When cleavage along a (111) plane doped with Si at Ir sites in Ir (Fm3̄m) (3.91 Si per nm² or 1 per 4 primitive cells of the plane, neutral cell, cut between atomic planes 2.22 Å apart) is calculated with r2SCAN+rVV10 on r2SCAN geometries (remark: not checked against measurements), the change in the work of rigid separation from the pure host value, per silicon atom is -0.59 eV, the peak cohesive stress in unrelaxed cleavage, approximated by the stress at r2SCAN's peak-stress opening is 41.7 GPa and the relative change in peak traction compared with the pure crystal, estimated at the r2SCAN peak opening is -7.6 %.
We ran r2SCAN+rVV10 on r2SCAN geometries on cleavage along a (001) plane doped with Si at Mo sites in MoSi₂ (I4/mmm) (C11b structure, 2.44 Si per nm² or 1 per 4 primitive cells of the plane, neutral cell, cut between atomic planes 1.33 Å apart, with Si outermost on both sides) (remark: not checked against measurements) and found that its change in the work of rigid separation from the pure host value, per silicon atom is -2.52 eV, its peak cohesive stress in unrelaxed cleavage, approximated by the stress at r2SCAN's peak-stress opening is 29.6 GPa and its relative change in peak traction compared with the pure crystal, estimated at the r2SCAN peak opening is -18.6 %.
When cleavage along a (011̄2) plane doped with Si at Al sites in Al₂O₃ (R3̄c) (corundum-type structure, 2.05 Si per nm² or 1 per 2 primitive cells of the plane, neutral cell, cut between atomic planes 1.35 Å apart, with O outermost on both sides) is calculated with DFT (r2SCAN) (remark: not checked against measurements), the change in the work of rigid separation from the pure host value, per silicon atom is -1.34 eV, the peak tensile stress in unrelaxed cleavage is 40.7 GPa and the relative shift of the maximum traction from the pure-crystal value is -5.5 %.